Simulation summary

PtNiO2 in R-3m by r2SCAN+U → maximum local magnetic moment 1.39 Bohr magnetons, spontaneous magnetization 0.28 T, spin polarization ratio at the Fermi energy (absolute value) 79 %, energy advantage of parallel spin alignment over the best alternative arrangement 57 meV per magnetic atom
Ti5NbO12 in C2/m by r2SCAN meta-GGA (remark: the magnetic order is undecided) → maximum local magnetic moment 0.13 Bohr magnetons, spontaneous magnetization 0.06 T, spin polarization ratio at the Fermi energy (absolute value) 75 %, energy advantage of parallel spin alignment over the best alternative arrangement 2 meV per magnetic atom